First-principles data

We ran r2SCAN+rVV10 on rock salt GdTe and found that its band centre from the Fermi level (filled shells, Te 5p) is -4.43 eV.
We ran r2SCAN on Ba5 Ga5 Sb1 in P-6m2, no. 187 and found that its band centre from the Fermi level (filled shells, Sb 5s) is -9.04 eV, its electrons per atom (filled shells, Sb 5p) is 4.8 and its band centre from the Fermi level (filled shells, Sb 5p) is -2.32 eV.
When Bi8 La4 Zn3 in I-42m, no. 121 is calculated with r2SCAN+rVV10, the band centre from the Fermi level (filled shells, Bi 6s) is -11.18 eV, the electrons per atom (filled shells, Bi 6p) is 3.6 and the band centre from the Fermi level (filled shells, Bi 6p) is -2.75 eV.
We ran r2SCAN+rVV10 on Y3AsTe2 in C2/m and found that its band centre from the Fermi level (filled shells, Te 5s) is -12.67 eV, its electrons per atom (filled shells, Te 5p) is 4.6 and its band centre from the Fermi level (filled shells, Te 5p) is -4.32 eV.
When Y6Si2AsSe3 in C2/m is calculated with r2SCAN, the band centre from the Fermi level (filled shells, As 4p) is -3.01 eV, the electrons per atom (filled shells, Se 4p) is 4.7 and the band centre from the Fermi level (filled shells, Se 4p) is -4.44 eV.
When YCo2CP in Cmcm is calculated with r2SCAN, the band centre from the Fermi level (filled shells, P 3p) is -5.26 eV.
When C1 Hf1 Mn2 Si1 in Cmcm, no. 63 is calculated with r2SCAN, the band centre from the Fermi level (filled shells, C 2p) is -4.28 eV.
We ran r2SCAN+rVV10 on Ag1 Cl6 In1 Na1 in P312, no. 149 and found that its band centre from the Fermi level (filled shells, Cl 3p) is -2.35 eV.
We ran r2SCAN on Ce3 Li3 Mn1 Se8 in R-3m, no. 166 and found that its band centre from the Fermi level (filled shells, Se 4p) is -2.38 eV.
When La8IrAs3Te4 in R-3m is calculated with r2SCAN+rVV10, the band centre from the Fermi level (filled shells, As 4s) is -10.42 eV, the electrons per atom (filled shells, As 4p) is 3.8, the band centre from the Fermi level (filled shells, As 4p) is -2.42 eV, the electrons per atom (filled shells, Te 5s) is 1.6, the band centre from the Fermi level (filled shells, Te 5s) is -11.69 eV and the electrons per atom (filled shells, Te 5p) is 4.5.
When Br2 Gd1 P1 Y1 in P3m1, no. 156 is calculated with r2SCAN+rVV10, the band centre from the Fermi level (filled shells, P 3p) is -3.30 eV, the electrons per atom (filled shells, Br 4p) is 5.3 and the band centre from the Fermi level (filled shells, Br 4p) is -4.97 eV.
When As4 Ba2 Cu2 U1 in C2/m, no. 12 is calculated with r2SCAN+rVV10, the band centre from the Fermi level (filled shells, Cu 3d) is -2.70 eV, the electrons per atom (filled shells, As 4s) is 1.6, the band centre from the Fermi level (filled shells, As 4s) is -10.15 eV, the electrons per atom (filled shells, As 4p) is 4.1 and the band centre from the Fermi level (filled shells, As 4p) is -2.14 eV.